DFT results

| Formula | Theory | Remark | H_TS − H_reactants at 298 K, single step [kJ/mol] | Activation entropy ΔS‡ at T = 298 K and p = 1 bar for a single step [J/(mol K)] |
|---|---|---|---|---|
| gas-phase reaction AlCl2(NHMe) → AlHCl2 + HN=CH2 | PBE0-D3(BJ) | not checked against measurements; the saddle lies below the separated products | 162.6 | -11 |